ZrH2O in P63/mmc
functional: HSE06
calculated VBM–CBM gap: 0.0 eV